First-principles data

* SrPuO₄ (#166): r²SCAN largest spin moment on one atom 2.237 μB
* TiVO₄(110) slab (#109), d_slab = 11.4 Å: LDA+U largest spin moment on one atom 1.681 μB
* AgVF₆ (#132), neutral vanadium on the Ag site, periodic cell with 32 atoms: r²SCAN (remark: doubtful: differences from other cells or methods may come from unequal k-meshes, smearings or other settings) largest spin moment on one atom 1.565 μB
* U3O8 (Cmmm): HSE12 largest spin moment on one atom 0.844 μB